Computed values

ordered GaTe₀.₅Se₀.₅ (P4/mbm) | PBE | volume 26.3 Å³ per atom
CoNi2Cu (R3m) | WC (remark: doubtful: it includes the strain energy of another functional's geometry) | enthalpy of formation 0.04 eV atom⁻¹